DFT results

Q: What does r²SCAN+rVV10 give for the reaction O-HfCl3* + MeNH2 → O-HfCl2(NHMe)* + HCl (co-reactant's ligand exchange; following O-H* + HfCl4 → O-HfCl3* + HCl; the grafted Hf is bonded to one O and one OH of the surface) on α-cristobalite SiO2(101) surface with a single-silanol density of 4.9 nm⁻² (lateral cell area of 1.63 nm²) (remark: the saddle may be that of another motion)?
A: The d(H–Cl) at the TS (bond formed) is 1.29 Å, the d(Hf–N) at the TS (bond formed) is 2.01 Å, the d(N–H) at the TS (bond cleaved) is 2.85 Å, the d(Hf–Cl) at the TS (bond cleaved) is 5.14 Å and the lower limit of the transition-state imaginary frequency is 58 cm-1.

Q: What does HISS give for a Nb_Si center in β-trisilicon tetranitride (μ_tot(q = -1) = 2 μB, μ_tot(q = -2) = 1 μB) (remark: such values missed their lab check)?
A: The reorganization energy in charge state -1, from the optimized geometry of charge state -2 is 1.24 eV, the HR factor, q = -1, starting at the q = -2 geometry is 24, the effective harmonic phonon energy of the q = -1 potential energy curve in the -1/-2 configuration coordinate diagram is 45 meV, the reorganization energy in charge state -2, from the optimized geometry of charge state -1 is 0.89 eV, the HR factor, q = -2, starting at the q = -1 geometry is 20 and the effective harmonic phonon energy of the q = -2 potential energy curve in the -1/-2 configuration coordinate diagram is 38 meV.

Q: What does LAK on r²SCAN geometries give for a Ga atom (bonded to 4 O; 3.89 Å from the defect) at an O vacancy (charge +2; the missing O was bonded to 2 In and 1 Zn; nearest metals In at 2.2 Å, In at 2.4 Å, Zn at 2.6 Å, Zn at 3.7 Å and Zn at 3.7 Å) in reduced-density amorphous InGaZnO4 (ρ = 5.53 g cm⁻³) (remark: such values missed their lab check; a learned potential made the glass)?
A: The ⁷¹Ga C_Q is 26.5 MHz.

Q: What does PBEsol + Landauer transport give for the ZrN(001)/Rh(111) (rock-salt/fcc) heterostructure (stacking from bottom to top, 3:5 coincidence cell, strain ≤ 1.2%, close-packed rows rotated by 14° from one crystal to the next) (remark: the same calculation in r2SCAN missed its lab check on sharp joins of pure metals; an idealized interface)?
A: The resistance-area product is 7.05 fΩ m², the mean electron reflection coefficient for incidence from the bottom ZrN layer is 87.6 %, the average electron reflection coefficient, incident from the top Rh is 94.1 % and the ballistic Landauer conductance per unit area is 0.1289 ×10¹⁵ S/m².